First-principles data

r2SCAN+rVV10 run on Br3 Li1 Sn1 in Cmc2_1 finished: ΔV_vac across the monolayer = 0.32 eV, layer thickness between outermost atomic planes = 3.15 Å, center-to-center distance between adjacent layers in the bulk = 5.48 Å, minimum interatomic separation between neighbouring layers = 3.42 Å
HSE06 run on bixbyite In2O3, nearest-neighbor N_O–Ge_In pair (remark: the host may rearrange around Ge_In–N_O(+5); Ge_In–N_O(+5) may not be converged) finished: M_tot (q = +5) = 1 μ_B
r2SCAN with HSE06 band edges run on B2 C2 Mg1 in Cmce, C_B center, site 8e at 0.25 0.09 0.25, in the growth that favours it most finished: formation energy with the Fermi level at midgap = 0.30 eV
r2SCAN+rVV10 run on Cl18 Lu1 Nb6(10-11) slab in R-3, terminated by Cl over 2 Cl, from the bulk band edges finished: conduction band minimum below the vacuum level = 5.4 eV
r2SCAN+U on a learned potential's paths run on B2 Ni3 O6 in Pnnm, vacancy-mediated nickel self-diffusion, ion charge: 2, path: the easiest finished: migration energy barrier = 1.73 eV
HSE06 run on O8 P2 Sn1 Sr1(311) slab in C2/c, terminated by a half-occupied layer of O over a half-occupied layer of O and O, from the bulk band edges finished: valence band maximum below the vacuum level = 9.1 eV
r2SCAN+rVV10 run on Ag1 In5 Te8(103) slab in P-42m, terminated by a half-occupied layer of AgIn over 2 Te finished: E_surf = 0.5 J/m2
r2SCAN+rVV10 run on cubic antiperovskite La3AlN(111) slab, terminated by a half-occupied layer of N over La3Al finished: Δz of surface N (positive away from the slab center) = -0.60 Å